{"compound": "VWMoSe6", "space_group": "P3m1", "system": "in the NbWMoSe6 lattice", "method": "r2SCAN", "magnetic moment per atom [Bohr magnetons per atom]": 0.11}
{"compound": "NaScSn2O6", "space_group": "R3", "method": "HSE06", "theoretical bandgap [eV]": 4.04}
{"compound": "ScCo3B2", "space_group": "P6/mmm", "system": "[11-20]–[0001] shear strain: +1.5%", "method": "r2SCAN", "density of electronic states g(E) within roughly 0.2 eV on either side of the Fermi level [states/eV per atom]": 0.505, "elastic strain energy [meV atom⁻¹]": 1.151, "σ_shear [GPa]": 2.445}
{"compound": "VCu3", "space_group": "Fm-3m", "method": "r2SCAN", "formation enthalpy [eV per atom]": 0.16}
{"compound": "NaAgPbSe2", "space_group": "P2/c", "method": "HSE06", "theoretical bandgap [eV]": 1.53}
{"compound": "Mo2Al2C", "space_group": "P63/mmc", "method": "PBEsol", "formation enthalpy [eV per atom]": -0.18}
{"compound": "Rh2Ni3", "space_group": "Immm", "system": "+1.5% biaxial strain parallel to (001)", "method": "PBEsol", "theoretical bandgap [eV]": 0.00}
{"compound": "Ru2Co4Cu", "space_group": "R3m", "method": "optPBE-vdW", "density of electronic states g(E) within roughly 0.2 eV on either side of the Fermi level [states/eV per atom]": 1.336, "DOS spin polarization near E_F [%]": -23.21, "maximum local spin moment [μB]": 1.584}